## cyclo[CH(SiI)CHCHCHCH] adsorbed on Si-terminated Mo3Si(110)
rev-vdW-DF2 results
adsorbate net charge from Bader charge analysis: -1.46 e
Δφ on adsorption at 1.35 nm² per adsorbate: -0.16 eV
largest harmonic frequency of the adsorbed species: 3005 cm⁻¹

## splitting of the silicon–hydrogen bond of Si(GeH$_3$)F$_2$–H (a cluster mimicking SiGe) by the HF$_2$⁻ anion in water, 3 added explicit waters, c(etchant) = 1 mol/L, along the associative path
r2SCAN-D4/SMD//B3LYP-D4 results
remark: this method missed its lab check
Gibbs free energy of the reactant complex relative to the separated reactants at 25 °C: 25.4 kJ mol⁻¹
free-energy difference at 25 °C (first intermediate, an adduct, minus separated reactants): -5.5 kJ mol⁻¹
ΔG(separated reactants → TS2) for Si–F bond formation with transfer of H at 25 °C: 17.5 kJ mol⁻¹
Gibbs free energy of the second intermediate (adduct) relative to the separated reactants at 25 °C: 9.5 kJ mol⁻¹
Gibbs energy of the third transition state relative to the separated reactants (Si-H breaks and H transfer, 25 °C): 2.5 kJ/mol
Gibbs free energy of the product complex relative to the separated reactants at 25 °C: -116.4 kJ mol⁻¹

## scission of SiFI* into SiF* and I* on the (100) face of the δ phase of Ni$_2$Si terminated by Ni (axes b < a < c)
rev-vdW-DF2 results
remark: not checked against measurements; an adsorbate has partly split
ΔE$_r$ (each adsorbed species calculated separately): -0.22 eV

## electron-impact fragmentation of Mo(SiH$_3$)F$_5$ gas into a rearranged Mo(SiH$_3$)F$_4$⁺ cation and the atomic anion F⁻
r2SCAN-D4//ωB97X-D3(BJ) results
remark: not checked against measurements
thermodynamic threshold (T = 0 K): 8.30 eV

## missing oxygen atom in amorphous In-Ga-Zn oxide with In, Ga and Zn in the atomic ratio 3:2:1, number of atoms: 174, sample index: 7
DD-PBE0 + transition-state theory with r2SCAN prefactors results
remark: a learned potential made the glass; not checked against measurements
log₁₀(D / cm² s⁻¹) at 100 °C for E$_F$ = E$_{CBM}$, including trapping at q = 0: -21.5
log₁₀(D / cm² s⁻¹) at 200 °C for E$_F$ = E$_{CBM}$, including trapping at q = 0: -17.0
log₁₀(D / cm² s⁻¹) at 300 °C for E$_F$ = E$_{CBM}$, including trapping at q = 0: -14.1
log₁₀(D / cm² s⁻¹) at 400 °C for E$_F$ = E$_{CBM}$, including trapping at q = 0: -12.1

## elementary step CF$_2$C(O)CC(CF$_3$)O* + * → CC(CF$_3$)O* + CF$_2$CO* on Rh(211)
r2SCAN+rVV10//rev-vdW-DF2 results
remark: not checked against measurements; the slab's lower magnetic state isn't used
ΔE$_r$ (each adsorbed species calculated separately): -0.94 eV

## Si on Hf's site in free-standing monolayer 1T-HfS2
HSE06 results
remark: such values missed their lab check
ε(2+/0) − E$_v$: 0.24 eV
E$_c$ − ε(2+/0): 1.94 eV
defect level ε(+2/0) with respect to the vacuum level: -6.82 eV

## tetragonal (P42/nmc) ZrO2 with Ge on 3.12% of the cation sites and uncompensated vacancies on 1.56% of the O sites, stress-free, one quasi-random Zr31GeO63 cell
PBEsol results
remark: the same calculation in r2SCAN+rVV10 missed its lab check
mean strain-clamped static permittivity, electronic plus ionic: 47.4
lowest eigenvalue of the clamped static dielectric tensor: 21.0
median principal value of the static relative permittivity tensor, constant strain: 59.9
maximum principal static dielectric constant, strain-clamped: 61.4

## reaction TiCp2* → Ti(cyclo[CCHCHCHCH])(Cp)* + H* on Si-terminated C54-TiSi2(111)
harmonic transition-state theory on r2SCAN+rVV10//rev-vdW-DF2 results
remark: the same calculation in rev-vdW-DF2 missed its lab check on barriers
base-10 logarithm of the forward reaction rate constant in s⁻¹ at 200 °C: 6.9
base-10 logarithm of the forward reaction rate constant in s⁻¹ at 300 °C: 7.8
base-10 logarithm of the forward reaction rate constant in s⁻¹ at 400 °C: 8.4
300 °C reverse rate constant per site at unit coverages, log10(k/s⁻¹): 3.7

## beta-Si$_3$N$_4$, Fe atom occupying a Si lattice site, charge state -2, 4 unpaired electrons, free-carrier scattering neglected, defect concentration 1 × 10²⁰ cm⁻³, directionally averaged
PBEsol (partly with r2SCAN force constants) + T-matrix and Boltzmann transport results
remark: the same calculation in r2SCAN missed its lab check on dopants that give free carriers; the defect's scattering is probably a little low; leaves out scattering by the defect's spin or reorientation; may not be converged in the phonon mesh; this method makes the pure crystal's conductivity far too high; sensitive to a small gap between the defect's levels
lattice thermal conductivity at room temperature with defect scattering from force-constant changes only: 68.5 W/mK

## Ta$_5$Ge$_3$ [No. 140], structure optimized with r2SCAN
PBEsol results
G/A (ballistic) across (001): 0.309 ×10¹⁵ S/m²
G/A (ballistic) across (100): 0.276 ×10¹⁵ S/m²
G/A (ballistic) across (110): 0.287 ×10¹⁵ S/m²
G/A (ballistic) across (101): 0.313 ×10¹⁵ S/m²
G/A (ballistic) across (111): 0.314 ×10¹⁵ S/m²

## reaction cyclo[C(CH2CH3)(SiH2)CHCHCHCH]* → (EtCp)* + SiH2* on Ni/Si-terminated NiSi(010) (axes b < a < c)
harmonic transition-state theory on optB88-vdW//rev-vdW-DF2 results
remark: the same calculation in rev-vdW-DF2 missed its lab check on barriers
base-10 logarithm of the forward reaction rate constant in s⁻¹ at 200 °C: 5.4
base-10 logarithm of the forward reaction rate constant in s⁻¹ at 300 °C: 6.8
base-10 logarithm of the forward reaction rate constant in s⁻¹ at 400 °C: 7.7
300 °C reverse rate constant per site at unit coverages, log10(k/s⁻¹): 2.5

## amorphous HfO2 with 6.7 OH per nm², reaction Hf(NEtMe)4 → HfC12H32N4(H)* (in which the surface's O-H bond parts, with what it took from the surface in brackets; Hf(NEtMe)4 = tetrakis(ethylmethylamido)hafnium) at a full inhibitor layer of aniline (bound by aniline + OH* → C6H6N* + H2O; 4.2 per nm²), 1.19 nm² cell
ωB97M-V//r2SCAN+rVV10 results
remark: not checked against measurements; a surface atom is drawn up, over an unknown barrier; an unconfirmed saddle; one patch of a glass that a learned potential made
ΔE$_{TS}$ (vs. separated reactants): 1.22 eV
ΔE$_{TS}$ = E$_{TS}$(with inhibitor) − E$_{TS}$(without inhibitor), best site on each surface: 2.87 eV

## gas-phase dissociative ionization e⁻ + Co(CO)2(NO)(CNMe) → Co(CO)2(CNMe) + NO⁺ + 2 e⁻, CNMe: methyl isocyanide
ωB97M-V//ωB97X-D3(BJ) results
remark: not checked against measurements; spin-contaminated
thermodynamic threshold (T = 0 K): 10.99 eV

## CH3CH2CH3 adsorbed on N/Ti-terminated TiN(100)
detailed balance with unit sticking on r2SCAN+rVV10//rev-vdW-DF2 results
remark: the same calculation in rev-vdW-DF2 missed its lab check on binding energies
log10 of the thermal desorption rate constant k$_{des}$ in s⁻¹ at 200 °C: 11.3
log10 of the thermal desorption rate constant k$_{des}$ in s⁻¹ at 300 °C: 11.9
log10 of the thermal desorption rate constant k$_{des}$ in s⁻¹ at 400 °C: 12.3

## otherwise H-passivated Si(110) surface, reaction GeH4(g) → GeH3* + H* (dissociative adsorption; GeH3 goes to the Si atom and H to the Ge atom) at two bonded surface atoms (bare Si and bare Ge), 1.25 nm² supercell
transition-state theory on HSE06-D3(BJ)//r2SCAN+rVV10 with a CCSD(T) cluster correction results
remark: r2SCAN+rVV10 missed its lab check on barriers; a lower path may exist; one fragment hasn't reached its own site
log10 k$_{ads}$→TS (k in s⁻¹) at 800 °C: 9.5

## reaction Ru(dmbd)(CO)3* → Ru(CO)3* + dmbd* on Ru(0001) precovered with 0.6 dmbd per nm², 1.59 nm² cell, dmbd: 2,3-dimethylbutadiene
harmonic transition-state theory on r2SCAN+rVV10//rev-vdW-DF2 results
remark: the same calculation in rev-vdW-DF2 missed its lab check on clean surfaces' barriers; DFT didn't follow the whole path; may be too fast, as any rise to the separated fragments isn't counted
log10(reaction probability per collision from the gas) at 300 °C, site blocking by the layer ignored: 0.0

## amorphous Al$_2$O$_3$ with 7.2 OH/nm², reaction O-H* + MoO2Cl2 → O-MoO2Cl* + HCl at a full inhibitor layer of hexanethiol (bound by HexSH + OH* → C6H13S* + H2O; 4.5 per nm²), less one molecule per cell,, surface cell area 1.11 nm²
rev-vdW-DF2//r2SCAN+rVV10 results
remark: not checked against measurements; one patch of a glass that a learned potential made; the separated products may be too high; the slab has a lower form
net reaction energy with reactants and products at infinite separation: 0.43 eV

## F at the Ir Σ3 (111)[1$\bar{1}$0] symmetric tilt GB (fcc), A = 0.77 nm² per solute
PBEsol results
remark: only its sign in r2SCAN was checked against measurements
Rice-Wang embrittlement energy per solute atom, signed negative for embrittlers and positive for cohesion enhancers, solute not redistributed after cleavage: -2.55 eV

## transition state of the gas-phase protolysis Pt(acac)2 + HI → Pt(acac)I + Hacac, singlet path; Hacac: acetylacetone (enol), acac: acetylacetonate
ωB97X-D3(BJ) results
abs(ν$_{imag}$): 163 cm⁻¹
sum of Hirshfeld atomic charges Σq over the fragment from reactant 1: 0.36 e

## a-SiCN:H with 39 at.% H (modeled as Si$_{36}$N$_{22}$C$_{28}$H$_{54}$), one CO molecule, in the limiting constriction of one cell, whose centre lies 2 Å from the nearest atom of the undistorted network, shortest contact 2.14 Å for C···H
r2SCAN+rVV10 results
remark: not checked against measurements; the glass is a bond-switching model; for the intact gas, which may also react with the glass
permeation activation energy E$_P$ (maximum along the most favorable pathway through the glass, measured from the free gas): 0.32 eV
diffusion barrier (highest point on the lowest-barrier path through the glass, relative to the lowest-energy site): 0.54 eV
permeation-barrier zero-point correction ΔE$_{ZPE}$: 0.04 eV

## neutral Mn atom interacting with a neutral Pt atom in vacuum, lowest-energy electronic solution found, vs. two non-interacting atoms
scalar-relativistic PBE0 results
remark: not checked against measurements; lacks spin-orbit coupling, which matters here
interaction energy at a separation of 1 Å: 145.6 eV
interaction energy at a separation of 1.1 Å: 88.82 eV
interaction energy at a separation of 1.2 Å: 54.27 eV
interaction energy at a separation of 1.3 Å: 33.29 eV
interaction energy at a separation of 1.4 Å: 20.66 eV
interaction energy at a separation of 1.5 Å: 11.89 eV

## cubic Y$_2$O$_3$, Mg atom occupying an Y lattice site, at the 24d position, 6 × O at ⟨d⟩ = 2.28 Å
r2SCAN results
QTAIM charge of the Mg atom with the defect in the +1 charge state: 1.76 e
QTAIM charge of the Mg atom with the defect in the -1 charge state: 1.77 e

## 5-atom Rh cluster on bare Ta-terminated θ-TaN(0001), lowest-energy non-flat-lying structure
PBEsol results
d$_{min}$(Rh-Rh) in the cluster: 2.53 Å
shortest interatomic distance to Ta in the surface: 2.45 Å
Bader net charge on the supported cluster (positive = electron-deficient): -2.80 e
net Hirshfeld spin moment of the cluster: 0.0 μB
cluster adhesion energy referenced to the unrelaxed gas-phase cluster in its supported shape (positive means bound): 20.53 eV